DFT results

MoO2Cl2 on the GaAs(100) 2×2 reconstruction, As-dimer terminated, one H per dimer, molecularly adsorbed at 0.78 per nm² by r2SCAN+rVV10 => shortest Mo(adsorbate)-As(surface) bond length 2.69 Å, largest-magnitude change in Mo-Cl bond length on adsorption (signed) 0.171 Å, largest-magnitude change in Mo-O bond length on adsorption (signed) 0.016 Å